Ti<sub>2</sub>MoSi<sub>6</sub> (C222) | r2SCAN meta-GGA | G-modulus 147 GPa | modulus of elasticity 343 GPa | Poisson's coefficient ν 0.17 | mass density 4.85 g/cm^3 | modulus of hydrostatic compression 171 GPa | universal elastic anisotropy (A<sub>U</sub>) 0.11
K<sub>3</sub>La<sub>2</sub>BiS<sub>6</sub> (C2/m) | r2SCAN+rVV10 | second-order elastic constant C<sub>46</sub> 9.9 GPa
PaNp<sub>2</sub>S<sub>6</sub> (Immm) | r2SCAN meta-GGA | volume magnetization μ<sub>0M</sub> 0.39 T | DOS spin polarization at E<sub>F</sub> 100 %
Mg(VO)<sub>2</sub>(PO<sub>4</sub>)<sub>2</sub> (C2/m) | HSE06 hybrid DFT | maximum absolute local magnetic moment on V (atomic-sphere integration) 0.71 μB
Bi<sub>3</sub>CoO<sub>7</sub> (Ama2) | r2SCAN+U | electron DOS effective mass 2.7 m_0 | effective density of states for electrons at room temperature 1.1e+20 cm⁻³ | ΔE to next CB 0.12 eV | hole effective mass 2.3 m_0 | m<sub>h</sub>* (DOS) 5.2 m_0 | effective density of states in the valence band at room temperature 3e+20 cm⁻³
Y<sub>2</sub>InNpO<sub>8</sub> (Cmmm) | r2SCAN shifted to the HSE06 gap with spin–orbit coupling | calculated offset of the absorption onset above the band gap 0.14 eV | lowest photon energy with direct absorption coefficient α<sub>dir</sub> ≥ 10 μm⁻¹ 3.96 eV | absorption coefficient at 589 nm from direct transitions 0.00 per μm | ideal solar cell efficiency for a 0.5 μm thick absorber with direct absorption only 8.9 %
Sc<sub>8</sub>Ni<sub>2</sub>Ag (C2/m) | r2SCAN meta-GGA | bulk modulus 68 GPa
Pd6Au2Si (Amm2) | r2SCAN meta-GGA | shortest Pd–Si distance 2.41 Å | shortest Pd–Au distance 2.75 Å | nearest-neighbour spacing d(Pd–Pd) 2.78 Å
Y<sub>5</sub>AgSi<sub>2</sub> (I4/mcm) | r2SCAN meta-GGA | unscreened free-electron (Drude) plasma energy 1.92 eV | minimum unscreened plasma energy over polarizations 1.73 eV | lowest bulk plasmon energy 13.44 eV | −Re(ε)/Im(ε) at a wavelength of 633 nm 0.27 | opaque-surface solar absorptance α<sub>sol</sub> 45 % | visible light transmittance of a 10 nm film 40 %
RhVSe4 (P-1) | r2SCAN+rVV10 | μ_Rh -0.04 μB | μ_V 1.12 μB
Zr<sub>3</sub>Co<sub>2</sub>Ga<sub>4</sub> (P-6) | r2SCAN meta-GGA | fractional change in magnetic moment per fractional change in volume 3.18 | modulus of hydrostatic compression 139 GPa
Cu<sub>4</sub>AlS<sub>4</sub> (I-42m) | r2SCAN meta-GGA | unscreened free-electron (Drude) plasma energy 2.92 eV | lowest bulk plasmon energy 1.30 eV | spectral width of the transmission window above the plasmon 1.25 eV | opaque-surface solar absorptance α<sub>sol</sub> 70 % | visible light transmittance of a 10 nm film 88 % | width of the hyperbolic region 0.00 eV
Cs<sub>2</sub>BeTiTe<sub>4</sub> (Fddd) | r2SCAN+rVV10 | abs(C<sub>Q</sub>) for Be 0.052 MHz | highest pure quadrupole resonance frequency of beryllium 0.027 MHz | V<sub>zz</sub>(Ti) 0.43 ×10²¹ V/m² | (V<sub>xx</sub> − V<sub>yy</sub>)/V<sub>zz</sub> at the Ti site 0.62 | abs(C<sub>Q</sub>) for Ti 2.59 MHz | highest pure quadrupole resonance frequency of titanium 0.532 MHz
Nb<sub>4</sub>FeSi<sub>3</sub> (I4/mcm) | r2SCAN meta-GGA | 4d orbital population per Nb atom (occupied states) 4.4 | band center ε_4d − E<sub>F</sub> of occupied Nb states -2.53 eV | 3d orbital population per Fe atom (occupied states) 6.7 | band center ε_3d − E<sub>F</sub> of occupied Fe states -2.82 eV | 3p orbital population per Si atom (occupied states) 2.9 | band center ε_3p − E<sub>F</sub> of occupied Si states -3.78 eV
CrFeCo<sub>2</sub> (Imm2) | r2SCAN meta-GGA | magnetic moment 0.0 μB per atom
BaAs (P-6m2) | r2SCAN+rVV10 | calculated minimum vertical gap between the valence and conduction bands 0.99 eV